Crystal  Symmetry  System  Method  Remark  Result
Sc6Au5Ag  Cmmm  (010) surface, 21.5 Å film  HSEsol  -  N(E) within ~0.2 eV of E$_{F}$ 0.557 states/eV per atom
CaMg$_{2}$AsSb  No. 156  point defect Mg$_{i}^{×}$, 45-atom simulation cell  r2SCAN  -  largest atomic shift in the host crystal 0.184 Å
CoAlCl$_{6}$  No. 5  nanosheet, 1 layer thick  r2SCAN+rVV10  -  cleavage energy 0.21 J m-2
Ta$_{5}$VFeIr  No. 25  -  PET-OMat-S (machine-learned potential)  -  bulk modulus B 218 GPa
BaMgBiF  P4/nmm  -  r2SCAN  -  mean atomic volume 26.9 Å^3/atom
SrIr2Si2  I4/mmm  -  LDA  -  N(E) within ~0.4 eV of E$_{F}$ 0.290 states/eV per atom
Nb$_{2}$MoO$_{8}$  No. 1  point defect Zr$_{Nb}$ (site 2 of 2), on 1 of 6 sublattice sites  RS-DDH  -  calculated largest energy gap near the Fermi level 2.683 eV; calculated gap between the highest occupied and lowest unoccupied levels 0.000 eV
Fe$_{15}$Si  No. 221  point defect V$_{Fe}^{×}$ (site 4 of 4), 32-atom host supercell, Fe-rich regime  PBEsol  -  formation enthalpy 2.19 eV
SiGe3N4O2  P1  neutral N vacancy (site 4 of 4), 30-atom cell, from the pure elements  HSE06  doubtful: it includes the strain energy of another functional's geometry  formation enthalpy 4.09 eV
TaIrCuNi$_{3}$  No. 160  -  LDA  doubtful: it includes the strain energy of another functional's geometry  ΔE$_{mix}$ vs. F$\bar{4}$3m TaIrCu$_{4}$ and F$\bar{4}$3m TaIrNi$_{4}$ 10.48 meV per atom
davemaoite (CaSiO$_{3}$)  No. 221  point defect Hf$_{Ca}$, on 1 of 8 sublattice sites  PBEsol  doubtful: the moment doesn't fit the electron count, so bands are partly filled on this k-mesh  total magnetic moment per cell 1.364 Bohr magnetons; largest local spin magnetic moment μ$_{spin}$ 0.697 Bohr magnetons
Fe4Pt3Pd2  C2/m  (001) surface, 7.7 Å film  HSE06  -  work function 4.69 eV
Zr$_{3}$PbO$_{8}$  No. 121  point defect V$_{Zr}^{×}$ (4-fold site), 24-atom simulation cell  SCAN+rVV10  -  calculated largest energy gap near the Fermi level 1.025 eV; calculated gap between the highest occupied and lowest unoccupied levels 1.025 eV
Sc$_{2}$Ga$_{5}$Al  No. 55  -  r2SCAN  -  N(E) within ~0.4 eV of E$_{F}$ 0.345 states/eV per atom
LaPdTl  No. 157  point defect N$_{i}^{×}$, 27-atom cell, μ$_{i}$ = μ$_{i}$(pure element)  PBEsol  -  formation enthalpy -0.58 eV
(001)-oriented Hf$_{4}$NbN$_{4}$ surface  No. 87  t$_{film}$ = 9.1 Å  HSEsol  -  work function 2.93 eV